DFT results

According to RPA@r²SCAN, GaAlS₂F₂ [Pm] has an E_mix (ref. GaSF and AlSF, both P3m1) of -2.607 meV atom⁻¹.